Computed values

According to HSE06, Na2 O7 Sb4 [C2/c] has a calculated bandgap of 4.04 eV. At the r²SCAN+U level, the copper gallium rhodium oxide CuGaRhO4 [P4_122] shows a volume per atom of 10.6 A^3/atom. At the r2SCAN level, intermetallic Li4CdAl3 [P-4m2] shows an imaginary dielectric function ε2 (interband only) at 0.5 eV of 38, an imaginary dielectric function ε2 (interband only) at 0.75 eV of 25, an imaginary dielectric function ε2 (interband only) at 1 eV of 7.9, an imaginary dielectric function ε2 (interband only) at 1.25 eV of 4.0, an imaginary dielectric function ε2 (interband only) at 1.5 eV of 4.1 and an imaginary dielectric function ε2 (interband only) at 2 eV of 22. At the r2SCAN level, AmMgH4 [Cmc21] shows a density of states at the Fermi level of 0.074 per eV per atom.